First-principles data

At the r2SCAN+rVV10 level, TlAg2AuS2 (C2/m) shows a magnetic moment per atom of 0.00 Bohr magnetons per atom. At the r2SCAN level, Mn3CoGe4 (R3) shows a magnetic moment per atom of 1.05 Bohr magnetons per atom. According to r2SCAN, Ba2CaAl3Si3 (P-31m) has a magnetic moment per atom of 0.00 Bohr magnetons per atom. At the r2SCAN+rVV10 level, RbCuC2 (P4/mmm) shows a magnetic moment per atom of 0.00 Bohr magnetons per atom. According to r2SCAN, barium manganite (P-6m2) has a magnetic moment per atom of 0.00 Bohr magnetons per atom. At the PBE level, Mg2Sb4Te5 (R-3m) shows a magnetic moment per atom of 0.00 Bohr magnetons per atom. At the PBE level, NiP (Pbca) shows a magnetic moment per atom of 0.00 Bohr magnetons per atom. According to r2SCAN, magnesium metasilicate (Cc) has a magnetic moment per atom of 0.00 Bohr magnetons per atom.